DFT results

- 6H-ZnS in P63mc, (10-10) surface, 10.8 Å film: HSE06@PBE theoretical direct band gap 2.242 eV [measured: bulk ZnS (6H, P63mc): band gap = 3.84 eV]